First-principles data

According to WC, ScInSiGeO7 in No. 1 has an E_f of -2.5 eV per atom.
At the RPBE+D3 level, a substitutional B impurity at the C site (BC) (site 1 of 3) in SiC7 in No. 111 (biaxial ε∥ = +0.8% on (001), doping level 1/28) (remark: doubtful: it includes the strain energy of another functional's geometry) shows a substitutional energy of 0.3 eV.